Calculated properties

NbVNi14 (space group P4/mmm)
functional: DFT-r2SCAN
site moments (Nb): -0.08 μB
site moments (V): -0.46 μB

YCu3Co4O12 (space group Im-3)
functional: r²SCAN+U
field gradient Vzz (Y): 0.00 ×10²¹ V/m²
field gradient Vzz (Cu): -12.7 ×10²¹ V/m²
field gradient's asymmetry (Cu): 0.25
quadrupole coupling size (Cu): 67.7 MHz
highest NQR line (Cu): 34.2 MHz
field gradient Vzz (Co): -2.59 ×10²¹ V/m²

RbMg2Cd2Sb3 (space group P-4m2)
functional: DFT-r2SCAN
r2SCAN gap without the coupling: 0.81 eV

KSn3Br7 (space group C2/m)
functional: r²SCAN with spin–orbit coupling
valence spin splitting: 0.00 meV
valence spin splitting coefficient α: 0.00 eV Å
conduction spin splitting: 0.00 meV
conduction spin splitting coefficient α: 0.00 eV Å

Rb2PbTe2 (space group P21/c)
functional: r²SCAN+rVV10
energy above hull: 31 meV/atom
cohesive energy: 2.86 eV/atom
density: 4.67 g/cm³
formation energy with spin-orbit coupling: -0.883 eV/atom

SrNi3B (space group Imma)
functional: DFT-r2SCAN
unscreened plasma energy of free electrons: 2.93 eV
least unscreened plasma energy over polarisations: 2.65 eV
lowest plasmon: 8.60 eV
plasmonic quality −ε1/ε2 at 633 nm: 0.28
sunlight absorbed by an opaque piece: 42 %
daylight through a 10 nm film: 27 %

KZnUN3 (space group P21/m)
functional: DFT-r2SCAN
nearest neighbours (Zn–N): 1.96 Å
nearest neighbours (U–N): 2.14 Å
nearest neighbours (K–N): 2.72 Å

Ti3PtC2 (space group P63/mmc)
functional: DFT-r2SCAN
plasma frequency: 3.93 eV
rms Fermi velocity: 3.54 ×10⁵ m/s
resistivity times mean free path: 12.1 ×10⁻¹⁶ Ω m²
lowest plasma frequency: 3.35 eV
highest plasma frequency: 4.19 eV
resistivity times mean free path along best axis: 10.8 ×10⁻¹⁶ Ω m²

Rb2K3InPb8 (space group R-3m)
functional: DFT-r2SCAN
field gradient Vzz (Rb): 1.79 ×10²¹ V/m²
field gradient's asymmetry (Rb): 0.00
quadrupole coupling size (Rb): 5.78 MHz
highest NQR line (Rb): 2.89 MHz
field gradient Vzz (In): -11.2 ×10²¹ V/m²
field gradient's asymmetry (In): 0.00

Cs2SiCl6 (space group Fm-3m)
functional: DFT-HSE06
calculated band gap: 4.61 eV

BaPdAs (space group P213)
functional: r²SCAN+rVV10
bulk modulus: 68 GPa

Na2HgIn3 (space group Pmm2)
functional: DFT-r2SCAN
mean Bader basin volume (Na): 9.9 Å³
mean Bader basin volume (Hg): 33.8 Å³
mean Bader basin volume (In): 33.0 Å³

Pt13Ag3 (space group Amm2)
functional: DFT-r2SCAN
states at the Fermi level per eV per atom of its element (Pt 5d): 1.43
states at the Fermi level per eV per atom of its element (Ag 4d): 0.16

Ag3In2(PO4)3 (space group C2/c)
functional: DFT-r2SCAN
mean Bader basin volume (Ag): 18.1 Å³
mean Bader basin volume (In): 11.5 Å³
mean Bader basin volume (P): 2.8 Å³
mean Bader basin volume (O): 13.4 Å³

CaYbI4 (space group C2/m)
functional: r²SCAN+rVV10
energy above hull: 0.0 meV/atom
cohesive energy: 3.51 eV/atom
density: 5.03 g/cm³
formation energy with spin-orbit coupling: -1.758 eV/atom

La2Ir4AgGe3 (space group P-4m2)
functional: DFT-r2SCAN
volume: 19.1 Å³/atom

CaY2Ni (space group P4/mmm)
functional: DFT-r2SCAN
elastic constant (C11): 92.2 GPa
elastic constant (C12): 20.4 GPa
elastic constant (C13): 22.8 GPa
elastic constant (C33): 71.5 GPa
elastic constant (C44): 17.2 GPa
elastic constant (C66): 11.2 GPa

Ba3PbO4 (space group C2/m)
functional: DFT-r2SCAN
elastic constant (C11): 95.3 GPa
elastic constant (C12): 48.9 GPa
elastic constant (C13): 35.8 GPa
elastic constant (C22): 111 GPa
elastic constant (C23): 43.6 GPa
elastic constant (C33): 77.2 GPa

HfTaC (space group P3m1)
functional: DFT-r2SCAN
mean Bader basin volume (Hf): 14.2 Å³
mean Bader basin volume (Ta): 18.2 Å³
mean Bader basin volume (C): 12.3 Å³

AlRhO2 (space group P63/mmc)
functional: DFT-r2SCAN
volume: 10.1 Å³/atom

TaW3Mo4 (space group Pmmm)
functional: DFT-r2SCAN
plasma frequency: 7.06 eV
rms Fermi velocity: 8.49 ×10⁵ m/s
resistivity times mean free path: 8.72 ×10⁻¹⁶ Ω m²
lowest plasma frequency: 7.00 eV
highest plasma frequency: 7.11 eV
resistivity times mean free path along best axis: 8.56 ×10⁻¹⁶ Ω m²

MgPd2P (space group Pnma)
functional: DFT-r2SCAN
mean Bader charge (Mg): 1.64 e
mean Bader charge (Pd): -0.54 e
mean Bader charge (P): -0.56 e

ScRuSi (space group Pnma)
functional: DFT-r2SCAN
states at the Fermi level per eV per atom of its element (Sc 3d): 0.90
states at the Fermi level per eV per atom of its element (Ru 4d): 0.80
states at the Fermi level per eV per atom of its element (Si 3p): 0.52

La2Mg15Al2 (space group R-3m)
functional: DFT-r2SCAN
interband ε2 (3 eV): 11
interband ε2 (5 eV): 1.9